r2SCAN+rVV10 with HSE06 band edges predicts that Fm-3m ErAs(100) on P-4m2 AlInP2(001) [zincblende (100)] (remark: this method failed a lab check: a barrier's change between two metals on one substrate; 4f levels left out) has a barrier height ΦBn of 1.53 eV and a barrier height ΦBp of 0.66 eV.